First-principles data

[DFT-PBEsol] ZrTaRu2 in P4/mmm: density of electronic states g(E) within roughly 0.2 eV on either side of the Fermi level = 0.823 states/eV per atom